First-principles data

Formula; Case; Method; Remark; Reaction energy from the separated reactants to the adsorbed products [eV]; ΔE_rxn (separated reactants → separated products) [eV]; Overall energy change from isolated reactants to isolated products (with annealing of the surface) [eV]; ΔE_des (gaseous product) [eV]
amorphous HfO2 with 6.7 OH/nm²; reaction O-H* + Hf(OiPr)4 → O-Hf(OiPr)3* + iPrOH (Hf(OiPr)4 = tetraisopropoxohafnium), 2.39 nm² supercell; optB88-vdW//r2SCAN+rVV10; "not checked against measurements; one patch of a glass that a learned potential made"; -2.73; -1.84; -1.95; 0.89